The reaction N-H* + WF6 → N-WF5* + HF at a full inhibitor layer of acetylacetone (enol) (bound by Hacac + NH2* → C5H7O2* + NH3; 3.4 per nm²), less one molecule per cell, on NH2/NH-terminated amorphous Si3N4 (4.3 NH2/nm², 4.3 NH/nm²) (in-plane cell area 1.16 nm², pressure of the gas 10 Pa) was studied in transition-state theory on HSE06-D3(BJ)//r²SCAN+rVV10 (remark: not checked against measurements; from a constrained structure, not a true saddle; its edge-sharing tetrahedra may be unusually reactive; one patch of a glass that a learned potential made; the slab has a lower form; with estimated vibrations), where its Arrhenius parameter Ea for the rate constant from the adsorbed state at 400 °C equals 1.35 eV, its log k (base 10, k in s⁻¹) for the surface reaction from the adsorbed state at 400 °C equals 2.6, its log10 of the rate constant of the reverse reaction in s⁻¹ at 400 °C equals 12.9 and its base-10 logarithm of the reactive sticking coefficient, 400 °C equals -10.9.
The reaction O-[C3H9Si]* + MoCl5 → O-MoCl4* + [C3H9Si]Cl at a full inhibitor layer of (dimethylamino)trimethylsilane (bound by SiMe3(NMe2) + H* → SiC3H9* + C2H7N; 2.5 per nm²) on non-crystalline RuO2 skin on Ru(0001) carrying 3.8 OH groups per nm² (native oxide of ruthenium, modelled) (in-plane cell area 1.57 nm², pressure of the gas 10 Pa) was studied in transition-state theory on optB88-vdW//r²SCAN+rVV10 (remark: not checked against measurements; from a constrained structure, not a true saddle; its electronic state is in doubt; one patch of a glass that a learned potential made; other bonds change too; with estimated vibrations), where its Arrhenius parameter Ea for the rate constant from the adsorbed state at 400 °C equals 2.07 eV, its log k (base 10, k in s⁻¹) for the surface reaction from the adsorbed state at 400 °C equals -4.5, its log10 of the rate constant of the reverse reaction in s⁻¹ at 400 °C equals -9.0 and its base-10 logarithm of the reactive sticking coefficient, 400 °C equals -16.3.